Simulation summary

r2SCAN+rVV10 run on N-covered Al(110) at a coverage of 4.4 N atoms/nm², starting from the clean surface, 0.90 nm² surface cell (remark: a rebuilt layer, which a real surface needn't reach) finished: mean net atomic charge (Bader) before modification, surface Al that gains 1 added N neighbors = 0.02 e, mean interatomic distance, prior to modification, along the Al–Al back bonds that stay intact, for surface Al binding 1 added N = 2.812 Å, post-modification average Al–Al back-bond distance (unbroken bonds) at surface Al sites with 1 added N = 2.871 Å
r2SCAN+rVV10 on rev-vdW-DF2 geometries run on bare W(110), ordered monolayer of the phosphonic acid C12H11O3P (R-PO(OH)2 → RPO3H* + ½ H2, R = biphenyl-4-yl) (remark: not checked against measurements; a small difference, which magnifies errors) finished: differential reaction energy per molecule from 3.54 to 4.04 molecules/nm² (negative = favorable) = -3.9 eV, differential reaction energy per molecule from 4.04 to 4.72 molecules/nm² (negative = favorable) = -5.4 eV
rev-vdW-DF2 run on TiSi₂(111) (Strukturbericht C54, Si termination) with As on one top-plane Si site, indices refer to a cell with a < b < c (remark: the clean surface is partly reconstructed) finished: As z-coordinate relative to the top atoms of the clean slab (positive towards vacuum) = 0.20 Å, As displacement from the ideal lattice site = 0.39 Å, shortest As–Si distance = 2.55 Å, shortest As–Ti distance = 2.57 Å, QTAIM charge of As = -0.70 e, maximum displacement of the host atoms = 0.17 Å
RPBE//r2SCAN+rVV10 run on Si(001)-(2×1), bare except at the reaction site, reaction SiH2Cl* → SiHCl* + H* (decomposition of an adsorbed fragment; the group's H moves to a surface Si atom that is three or more bonds from its site, and its Si atom bonds to a surface Si atom that is two bonds from its site) at the two atoms of one dimer (Si-SiH2Cl and Si-Cl), 2.36 nm² surface cell (remark: not checked against measurements; a bare dimer is flat rather than buckled in some state) finished: reaction energy, E(products) − E(reactants) = -0.22 eV, best-site reaction energy to the product, among the sites sampled = -0.65 eV
r2SCAN+rVV10 run on monoclinic (P21/c) Hf0.5Zr0.5O2 with Nd on 18.8% of the cation sites and compensating vacancies on 4.69% of the O sites, stress-free, one quasi-random Hf13Zr13Nd6O61 cell (remark: not checked against measurements; a more distorted form of the stress-free monoclinic phase is lower) finished: pseudocubic short-axis length = 5.225 Å, intermediate pseudocubic lattice constant = 5.235 Å, longest edge of the pseudocubic cell = 5.362 Å
DD-r2SCAN run on baddeleyite-type HfO₂, vacancy on the O sublattice (VO), O site in a shell of 3 Hf, mean radius 2.08 Å, charge states +1 and 0 with net moments of 1 μB and 0 μB respectively, the 0 state being metastable finished: (+/0) defect level above the top of the valence band = 4.63 eV, (+/0) defect level below the bottom of the conduction band = 1.95 eV
GGA-PBEsol run on Co (#194), suspended (0001)-oriented film, 0.99 nm in thickness,, [11̄00] transport, 5 ML slab, 300 K (remark: not checked against measurements; a lower magnetic state may have been missed) finished: ballistic conductance per unit width G/W = 16.0 G₀/nm, area-normalized ballistic conductance = 1.25 ×10¹⁵ S/m², ballistic conductance per unit area relative to bulk = 1.15, conductivity relative to bulk at the same constant relaxation time = 1.19, percentage of ballistic conductance carried by majority-spin electrons = 39 %
r2SCAN+rVV10 run on Pt (111), bare, inhibitor layer of bis(dimethylamino)dimethylsilane (bound by SiMe2(NMe2)2 → SiC6H17N2* + ½ H2), 1.67 nm² supercell (remark: this method missed its lab check on layers' densities and losses) finished: stepwise reaction energy per added molecule for a coverage increase from 0 to 0.6 molecules/nm² = -2.24 eV
r2SCAN on HSE06 geometries run on beta-Si3N4 (P63/m), Y on Si's site, charge -2, spin 1/2, about Cs symmetry, nucleus: N with 3 Si at 1.71 to 1.76 Å, 3.25 Å from the atom with the most spin (remark: this charge is never the stable one; in a test radical the isotropic part was over 25% off the all-electron value) finished: isotropic part of the nitrogen-14 hyperfine tensor = 53.0 MHz, dipolar hyperfine coupling T of ¹⁴N (A∥ = A_iso + 2T) = 2.16 MHz
RPBE on rescaled r2SCAN geometries run on MoSi₂ (#139) (remark: not checked against measurements) finished: ballistic conductance per cross-sectional area of the bulk crystal for [11̄0] transport at 300 K = 0.116 ×10¹⁵ S/m²
HISS run on V_O in amorphous In-Ga-Zn-O (In:Ga:Zn = 3:1:1 at. ratio), 168-atom cell, configuration 1, Fermi energy at the conduction band edge, ½O₂ reference (remark: a learned potential made the glass; not checked against measurements) finished: ΔE_f of the most stable configuration among the sites, q = +2 = 2.56 eV, ΔE_f of the most stable configuration among the sites, q = 0 = 2.81 eV
r²SCAN run on amorphous InGaZnO4, In atom (bonded to 6 O; 3.02 Å from the defect) at interstitial H (charge -1; as H on metal; nearest metals Ga at 1.6 Å, Zn at 2.0 Å, Ga at 2.8 Å, In at 3.0 Å and Ga at 3.3 Å) (remark: such values missed their lab check, which had only other elements; a learned potential made the glass; usually not the lowest form at this charge; includes a lasting rearrangement of the glass) finished: QCC C_Q for In-115 = -210 MHz, η (EFG) = 0.66
GGA-PBEsol run on β-Ga₂O₃, interstitial Ge (Geᵢ) diffusion, path: the lowest for long-range travel along one line, charge +2 (remark: a rival form or path lies close; not checked against measurements) finished: lowest principal value of the migration dipole tensor, P_saddle − ⟨P_ground⟩ with the ground state averaged over its orientations (positive when it dilates the lattice) = -4.8 eV, middle principal value of the elastic dipole difference between the transition state and the orientational average of the ground state, positive for expansion = -4.0 eV, highest principal value of the activation elastic dipole tensor (saddle point minus orientation-averaged ground state, positive for expansion) = 0.6 eV
r2SCAN + Boltzmann transport with a constant mean free path run on Zn₂Ca (#194), cell and coordinates from the r²SCAN meta-GGA (remark: this method missed its lab check) finished: ordinary R_H (B ∥ a, B → 0, 295 K) = 2.51 ×10⁻¹⁰ m³/C, 295 K low-field ordinary Hall coefficient (B along c, electrons negative, holes positive) = 0.872 ×10⁻¹⁰ m³/C, ordinary ⟨R_H⟩ (295 K, B → 0, orientation average) = 1.96 ×10⁻¹⁰ m³/C
HSE06 ΔSCF on r2SCAN+rVV10 geometries run on clean MgO(100) slab, O atom (bonded to Mo, and to Mg of the surface; O-Mo 1.71 Å, O-surface Mg 2.18 Å) of intact adsorbed MoO2Cl2, 0.71 nm⁻² coverage (remark: its lab check passed, but had no case like this; a bond of the surface opens; less sure, as electrons probably drifted into a level that the hole pulls down) finished: O 1s XPS binding energy referred to the vacuum level of the surface before adsorption and calibrated to a single measured peak = 535.85 eV, O 1s chemical shift referenced to the substrate's own O 1s line = 2.16 eV
r²SCAN run on amorphous In-Ga-Zn-O (In:Ga:Zn = 1:3:6), O vacancy holding one H (charge 0; with one electron trapped on metals) (remark: not checked against measurements; a learned potential made the glass; such forms are almost never the stable ones; some sites may ionize in a larger cell) finished: standard deviation of the full EPR spectrum due to In, Ga and H hyperfine coupling, averaged over 14 sites = 55.0 mT, standard deviation σ of the entire electron paramagnetic resonance spectrum due to indium, gallium and hydrogen hyperfine splittings, smallest of 14 sites = 3.5 mT, greatest overall electron spin resonance rms line width due to In, Ga and H hyperfine structure among 14 sites = 104.7 mT, 1σ spread over 14 sites in the rms width of the full EPR spectrum due to In, Ga and H hyperfine splittings = 36.8 mT
HSE run on 4H-SiC (#186), complex of a Ti-on-Si substitution and a vacancy on the C sublattice (TiSi–VC), on a hexagonal C lattice site and a quasi-cubic Si lattice site, total spin moment 1 μB in the +1 charge state and 0 μB in the 0 charge state (remark: the spin is unsure) finished: (+/0) defect level above the top of the valence band = 1.35 eV, (+/0) defect level below the bottom of the conduction band = 1.79 eV
HSE06+rVV10 on r2SCAN+rVV10 geometries run on one Na atom on a free-standing octahedral (1T) PtSe₂ monolayer missing one Se atom from its upper face, landing site when arriving from above, periodic 47-atom sheet finished: top filled electronic level, measured from the vacuum level on the side where the atom sits = -5.00 eV, E_LUMO − E_vac (atom side) = -4.22 eV
r²SCAN run on polar orthorhombic (Pca21) HfO2 with Y on 6.25% of the cation sites, Sc on 6.25% of the cation sites and compensating vacancies on 3.12% of the O sites, stress-free, one quasi-random Hf28Y2Sc2O62 cell, uniform polarization reversal through the tetragonal structure (remark: the same calculation in r2SCAN+rVV10 missed its lab check; real films switch at far lower fields) finished: intrinsic E_c from the steepest slope of the path (forward) = 10.1 MV/cm, ideal coercive field from the steepest point of the switching energy profile, backward = 8.5 MV/cm
HISS run on N on O's site in amorphous In-Ga oxide (In:Ga = 1:2), at an O site originally bonded to Ga at 1.84 Å, Ga at 1.88 Å, In at 2.17 Å (remark: a learned potential made the glass; not checked against measurements, and a related check on crystals missed; a single hole may be bound too weakly; one site in one model; includes a lasting rearrangement of the glass) finished: effective Hubbard correlation energy U of the defect = -0.08 eV
r²SCAN run on Mo (Im-3m), in tension along [221], other stresses relaxed finished: interatomic distance for the most elongated Mo–Mo neighbor pair under 0% tensile strain = 2.729 Å, interatomic distance for the most elongated Mo–Mo neighbor pair under 1% tensile strain = 2.755 Å, interatomic distance for the most elongated Mo–Mo neighbor pair under 2.5% tensile strain = 2.794 Å, interatomic distance for the most elongated Mo–Mo neighbor pair under 5% tensile strain = 2.861 Å, interatomic distance for the most elongated Mo–Mo neighbor pair under 7.5% tensile strain = 2.930 Å, interatomic distance for the most elongated Mo–Mo neighbor pair under 10% tensile strain = 2.998 Å
PBE0-D3(BJ)//ωB97X-D3(BJ) run on the gas-phase dissociative electron attachment e⁻ + Co(MeCp)2 → Co(MeCp) + MeCp⁻ (remark: not checked against measurements) finished: E_th (thermochemical, 0 K) = 2.04 eV
r2SCAN+rVV10 run on adsorbed titanium cluster of 2 atoms on graphene, minimum-energy configuration found, non-reacted with the surface (remark: this method missed its lab check) finished: island binding energy per atom with respect to well-separated adatoms (> 0 if bound) = 0.75 eV, E_(N−1) + E_1 − E_N (adsorbed clusters and isolated adatom) = 1.50 eV, E_form per atom (vs. bulk metal) = 2.65 eV, energy released per atom on forming the adsorbed cluster from free gas-phase atoms (positive if exothermic) = 2.22 eV
transition-state theory on r2SCAN+rVV10 run on a-Al₂O₃ (7.2 OH/nm²), reaction CH3S* + H2 → MeSH + H* at a full inhibitor layer of methanethiol (bound by MeSH + OH* → CH3S* + H2O; 4.5 per nm²), in-plane cell area 1.11 nm², pressure of the gas 10 Pa (remark: this method missed its lab check on layers' densities and losses; one patch of a glass that a learned potential made; the slab has a lower form) finished: common logarithm of k_des in s⁻¹ for the volatile product at 250 °C = 10.7, log10 of the reaction probability at 250 °C = -17.0
r²SCAN run on amorphous In-Ga-Zn oxide (In:Ga:Zn = 2:1:2), 14 O atoms (those within 4 Å of the defect) at an O vacancy holding one H (charge +1; as H on metal; the missing O was bonded to 1 In and 2 Ga; nearest metals Ga at 2.1 Å, Ga at 2.4 Å, In at 2.7 Å, Zn at 3.2 Å and Zn at 3.2 Å) (remark: not checked against measurements; a learned potential made the glass; without the cell's charged background, about 0.2 eV higher per unit of positive charge) finished: site-averaged initial-state O 1s CLBE shift relative to the same sites without the defect = 0.25 eV
CCSD(T)//ωB97X-D3(BJ) run on gas-phase dissociative electron attachment e⁻ + Al(O)Me → AlMe + O⁻ (remark: not checked against measurements) finished: E_th (thermochemical, 0 K) = 3.81 eV
r2SCAN on HSE06 geometries run on zinc-blende GaAs (F-43m), vacancy of As next to interstitial H, charge -1, spin 1/2, about C1 symmetry, nucleus: Ga with 1 H at 1.58 Å and 3 As at 2.44 to 2.47 Å, 3.92 Å from the atom with the most spin (remark: this charge is never the stable one; the isotropic part lacks core polarization; in a test radical the isotropic part was over 25% off the all-electron value) finished: isotropic hf interaction constant a of ⁶⁹Ga = 127 MHz, ⁶⁹Ga anisotropic hyperfine parameter b (A∥ = a + 2b) = 8.18 MHz
PBEsol on r2SCAN+rVV10 geometries run on rutile TiO2, (111) film strained 50% of the way to the lattice of MoO2, space group C2/c, the ideal rutile cell's axes a ≤ b (remark: not checked against measurements) finished: mean Born dynamical charge of titanium in the a direction = 5.82 e, average Born effective charge of Ti along the b axis = 5.82 e, average c-axis Born charge of titanium = 7.49 e, mean Born dynamical charge of oxygen in the a direction = -2.91 e, average Born effective charge of O along the b axis = -2.91 e, average c-axis Born charge of oxygen = -3.74 e
HSE run on anatase TiO2 (I41/amd), interstitial Mg finished: shortest Mg–O separation, defect charge +2 = 1.92 Å
r2SCAN + T-matrix and Boltzmann transport run on B3 AlP, As-on-P substitution (AsP), neutral defects, 1 × 10²⁰ cm⁻³, 300 K, RTA (remark: this method missed its lab check) finished: phonon frequency f_50 at 50% of the accumulated κ_ph = 2.7 THz, phonon mean free path (MFP) at which cumulative κ reaches 50% of the total = 120 nm
r2SCAN on r2SCAN+rVV10 geometries run on a free-standing (110) film of 8 cation layers cut from cubic (Fm-3m) ZrO2, bare (remark: not checked against measurements; the film left that phase as it relaxed, and what it became depends on the search) finished: slab energy in excess of the bulk crystal divided by the total area of both surfaces = 1.273 J/m^2, total energy relative to the bulk m-phase (P21/c) = 530.0 meV per cation, magnitude of the vacuum-level step across the film = 0.00 eV
r2SCAN+rVV10 with HSE06 band edges run on rhombohedral MoS₂, F-on-S substitution (FS), site 3a, first shell 3 × Mo at 2.40 Å on average, μ_i = μ_i(elemental) (remark: not checked against measurements) finished: energy of defect formation with the Fermi level at the gap centre = -0.58 eV, q minimizing the formation energy E_f(q) at E_F = E_g/2 above the VBM = 0.00 e